Computed values

Crystal & Symmetry & Functional & Remark & E_form [eV/atom] & expt. \\
\hline
Nb₂Ni & Fmmm & HSE06 & - & -0.1 & - \\
CoNbO₆Sr₂ & Fm-3m & HSE06 & doubtful: it includes the strain energy of another functional's geometry & -2.7 & - \\
Bi₂Ca₃ & R-3c & HSE06 & doubtful: it includes the strain energy of another functional's geometry & -0.9 & Bi2Ca3 (phase not stated): formation enthalpy -126 kcal/mol (298 K) \\
HfO₃Zn & R3c & PBEsol & - & -2.7 & - \\
Sc₂Se₃ & Pnma & mBEEF & doubtful: it includes the strain energy of another functional's geometry & -1.7 & - \\
Br₃CsTa & P6₃/mmc & AM05 & doubtful: it includes the strain energy of another functional's geometry & -1.0 & - \\
CCl₂Eu₂N₂ & C2/m & HSE06 & doubtful: it includes the strain energy of another functional's geometry & -1.6 & - \\
Co₄N & Pm-3m & revTPSS & - & 0.1 & - \\